First-principles data

PET-OMAD-S (machine-learned potential) run on SrPtGa (space group P-6m2, No. 187) finished: volume = 23.6 Å³ per atom
r2SCAN run on Lu3NiAl3Ge2 (space group P-62m, No. 189) finished: volume = 18.1 Å³ per atom